{"compound": "CaPdGa2Sn", "space_group": "I4mm", "system": "on the lattice of CaPdGa2Ge", "method": "HSE06", "N(E) within ~0.2 eV of EF [states/eV per atom]": 0.249}
{"compound": "Sc-Pt-Cu-Zn compound ScPtCuZn", "space_group": "F-43m", "method": "HSE06", "N(E) within ~0.2 eV of EF [states/eV per atom]": 0.408, "average band velocity magnitude at EF [10⁵ m/s]": 7.842}
{"compound": "Hf-Mn-Rh compound Hf2MnRh", "space_group": "P4/mmm", "system": "-1.6% uniaxial strain along [110]", "method": "r2SCAN", "N(E) within ~0.2 eV of EF [states/eV per atom]": 0.245, "average band velocity magnitude at EF [10⁵ m/s]": 4.302, "ΔE vs. the undeformed cell [meV atom⁻¹]": 2.745, "uniaxial stress (tension positive) [GPa]": -3.384}
{"compound": "BaCu2Sn", "space_group": "R-3m", "method": "PBEsol", "N(E) within ~0.2 eV of EF [states/eV per atom]": 0.397, "average band velocity magnitude at EF [10⁵ m/s]": 5.962, "G_VRH [GPa]": 24.35, "polycrystalline Young's modulus (Hill) [GPa]": 63.32, "single-crystal elastic constant C11 [GPa]": 118.7, "single-crystal elastic constant C12 [GPa]": 54.57}
{"compound": "La-Au-Ga compound LaAuGa6", "space_group": "P4/mmm", "system": "at 20 GPa", "method": "HSE12s", "N(E) within ~0.2 eV of EF [states/eV per atom]": 0.166}
{"compound": "NiAsSe", "space_group": "Pmn2_1", "method": "LDA", "N(E) within ~0.2 eV of EF [states/eV per atom]": 0.519}
{"compound": "Mg6SiAl", "space_group": "P4/mmm", "method": "M06-SX", "remark": "doubtful: the k-mesh, or the interpolation on it, may be too coarse", "N(E) within ~0.2 eV of EF [states/eV per atom]": 0.323}
{"compound": "IrGe", "space_group": "Pnma", "method": "rSCAN", "N(E) within ~0.2 eV of EF [states/eV per atom]": 0.513}
{"compound": "manganese telluride (MnTe2)", "space_group": "P6_3/mmc", "method": "vdW-DF2", "remark": "not the ground state", "N(E) within ~0.2 eV of EF [states/eV per atom]": 0.452, "spin polarization near the Fermi level [%]": 74.27, "largest single-site spin moment (m_max) [μ_B]": 3.307, "measured": "MnTe2 (cubic, Pa-3): ordered moment 5 μB (for Mn, 4.2 K)"}
{"compound": "Sc-Ti-Rh compound Sc3TiRh2", "space_group": "P4mm", "method": "MS-B86bl", "N(E) within ~0.2 eV of EF [states/eV per atom]": 1.266}
{"compound": "zinc antimonide (Zn7Sb)", "space_group": "P-6m2", "method": "r2SCAN", "remark": "doubtful", "N(E) within ~0.2 eV of EF [states/eV per atom]": 0.375}
{"compound": "Hf2Si", "space_group": "I4/mcm", "method": "PBEsol", "N(E) within ~0.2 eV of EF [states/eV per atom]": 0.410}
{"compound": "Nb-Ir compound NbIr3", "space_group": "Pm-3m", "method": "LDA (VWN)", "N(E) within ~0.2 eV of EF [states/eV per atom]": 0.407, "average band velocity magnitude at EF [10⁵ m/s]": 6.042}
{"compound": "barium ruthenium iridium arsenide (BaRuIrAs2)", "space_group": "I-4m2", "method": "HSE06", "N(E) within ~0.2 eV of EF [states/eV per atom]": 0.333}
{"compound": "L12 PtPd3", "space_group": "Pm-3m", "method": "HSE12s", "N(E) within ~0.2 eV of EF [states/eV per atom]": 1.221, "average band velocity magnitude at EF [10⁵ m/s]": 3.325}
{"compound": "Ta-Ir compound Ta3Ir", "space_group": "Pm-3n", "system": "on the lattice of Mo3Ir", "method": "TPSS", "N(E) within ~0.2 eV of EF [states/eV per atom]": 0.471}
{"compound": "Cd4S3Se", "space_group": "I4/mmm", "method": "PBEsol", "N(E) within ~0.2 eV of EF [states/eV per atom]": 0.194}
{"compound": "iridium copper zinc silicide (IrCuZn4Si2)", "space_group": "P-6m2", "method": "vdW-DF-cx", "N(E) within ~0.2 eV of EF [states/eV per atom]": 0.281}
{"compound": "Zr2TiSSe5", "space_group": "Cm", "system": "at 1 GPa", "method": "vdW-DF-cx", "N(E) within ~0.2 eV of EF [states/eV per atom]": 0.140}
{"compound": "rubidium gallium hydride (RbGaH)", "space_group": "R-3m", "system": "on the lattice of KGaH", "method": "WC", "N(E) within ~0.2 eV of EF [states/eV per atom]": 0.043}
{"compound": "NiAs-type PtSn", "space_group": "P6_3/mmc", "system": "+0.75% biaxial strain in the (0001) plane", "method": "revTPSS", "N(E) within ~0.2 eV of EF [states/eV per atom]": 0.357, "average band velocity magnitude at EF [10⁵ m/s]": 10.09, "ΔE vs. the undeformed cell [meV atom⁻¹]": 2.023, "average in-plane stress (σxx + σyy)/2 (tensile > 0) [GPa]": 2.029}
{"compound": "Ti-Ir-Co-Al compound TiIrCoAl", "space_group": "F-43m", "system": "at 12 GPa", "method": "HSE06", "N(E) within ~0.2 eV of EF [states/eV per atom]": 0.196, "spin polarization near the Fermi level [%]": 100, "largest single-site spin moment (m_max) [μ_B]": 1.530}
{"compound": "Ca-Mg-Al compound CaMgAl4", "space_group": "F-43m", "method": "PBEsol", "N(E) within ~0.2 eV of EF [states/eV per atom]": 0.442, "G_VRH [GPa]": 26.43, "polycrystalline Young's modulus (Hill) [GPa]": 69.30, "single-crystal elastic constant C11 [GPa]": 102.5, "single-crystal elastic constant C12 [GPa]": 40.27, "single-crystal elastic constant C44 [GPa]": 23.69}
{"compound": "Ti-Ta-Co compound Ti4TaCo3", "space_group": "P4/mmm", "method": "PBEsol", "N(E) within ~0.2 eV of EF [states/eV per atom]": 1.016, "G_VRH [GPa]": 56.82, "polycrystalline Young's modulus (Hill) [GPa]": 154.6, "single-crystal elastic constant C11 [GPa]": 261.7, "single-crystal elastic constant C12 [GPa]": 153.2, "single-crystal elastic constant C13 [GPa]": 151.6}
{"compound": "Cu7Te", "space_group": "Fm-3m", "system": "on the lattice of Pd7Te", "method": "LDA", "N(E) within ~0.2 eV of EF [states/eV per atom]": 0.368}
{"compound": "HfPtSSe3", "space_group": "P3m1", "system": "at 6 GPa", "method": "HSE06+D3(BJ)", "N(E) within ~0.2 eV of EF [states/eV per atom]": 0.065}
{"compound": "Mo-Ni compound MoNi", "space_group": "Pmma", "method": "revTPSS", "N(E) within ~0.2 eV of EF [states/eV per atom]": 0.870, "average band velocity magnitude at EF [10⁵ m/s]": 3.460}
{"compound": "Hf-Pt-Pd-Cu compound HfPtPdCu", "space_group": "I-4m2", "system": "+1.6% biaxial strain in the (001) plane", "method": "rMS-RPBEl", "N(E) within ~0.2 eV of EF [states/eV per atom]": 0.362, "average band velocity magnitude at EF [10⁵ m/s]": 5.648, "average in-plane stress (σxx + σyy)/2 (tensile > 0) [GPa]": 3.876}
{"compound": "Nb-Cu-In compound NbCuIn2", "space_group": "P4/mmm", "method": "r2SCAN", "N(E) within ~0.2 eV of EF [states/eV per atom]": 0.244, "average band velocity magnitude at EF [10⁵ m/s]": 6.496, "intraband plasma frequency ωp (isotropic average) [eV]": 4.278, "bare in-plane plasma frequency ωp,ab [eV]": 4.235, "c-axis unscreened plasma energy [eV]": 4.362, "bulk resistivity × MFP, directional mean [10⁻¹⁶ Ω m²]": 20.81}
{"compound": "Y2Zn6In", "space_group": "P-3m1", "method": "BEEF-vdW", "N(E) within ~0.2 eV of EF [states/eV per atom]": 0.603}
{"compound": "WTaSi2C4", "space_group": "P3m1", "method": "HISS", "N(E) within ~0.2 eV of EF [states/eV per atom]": 0.268}
{"compound": "HfSnSe2Te2", "space_group": "P3m1", "method": "vdW-DF3-opt2", "N(E) within ~0.2 eV of EF [states/eV per atom]": 0.255}